DFT results

1. trigonal Ca₂H₃Br (P3̄m1): DFT-HSE06 atomic volume 15.1 Å^3/atom
2. Ba3Ga2 (C2/c): DFT-r2SCAN atomic volume 37.0 Å^3/atom